{"compound": "4H-SiC", "space_group": "P63mc", "system": "V on Si's site, 4H polytype, quasi-cubic (k) Si site, charge -1, 2 unpaired electrons, no free-carrier scattering, 1e20 defects/cm³", "method": "r²SCAN + T-matrix and Boltzmann transport", "remark": "this method missed its lab check on dopants that give free carriers; the defect's scattering is probably a little low; leaves out scattering by the defect's spin or reorientation", "lattice thermal conductivity at 300 K (perpendicular to c) [W/(m K)]": 232, "lattice thermal conductivity at 300 K (along c) [W/(m K)]": 198}
{"compound": "amorphous mixed oxide of indium, gallium and zinc in the atomic proportions 3:2:1", "system": "O atom (bonded to 2 In and 2 Ga; 3.33 Å from the defect) at interstitial H (charge -1; as a hydroxyl; nearest metals Ga at 2.3 Å, Zn at 2.5 Å, Ga at 2.6 Å, In at 2.8 Å and In at 2.8 Å)", "method": "DFT-r2SCAN", "remark": "such values missed their lab check; a learned potential made the glass; metals trap two of the electrons, and in HSE06 such forms are almost never as stable as charge +1; includes a lasting rearrangement of the glass", "quadrupole coupling C_Q of ¹⁷O [MHz]": -2.53, "field-gradient asymmetry η": 0.54}
{"compound": "N_O defect in amorphous Ga₂O₃", "system": "charge +1, as N bonded to an O, with O bonded to Ga at 1.84 Å, and N bonded to Ga at 1.82 Å, Ga at 1.88 Å", "method": "DFT-r2SCAN", "remark": "a learned potential made the glass", "O-N bond length [Å]": 1.484, "highest harmonic wavenumber of the defect's atoms, with the host held [cm-1]": 897, "Bader charge of that O [e]": -0.89, "Bader charge of that N [e]": -0.96}
{"compound": "amorphous mixed oxide of indium, gallium and zinc in the atomic proportions 1:2:1", "system": "Zn atom (bonded to 4 O; 3.33 Å from the defect) at an O vacancy (charge +2; the missing O was bonded to 3 Ga; nearest metals Ga at 2.5 Å, Ga at 2.7 Å, Ga at 3.3 Å, Zn at 3.3 Å and Zn at 3.4 Å)", "method": "HSE06 on r²SCAN geometries", "remark": "such values missed their lab check; a learned potential made the glass; includes a lasting rearrangement of the glass; the sign means little, as η is near 1", "quadrupole coupling C_Q of ⁶⁷Zn [MHz]": 27.8}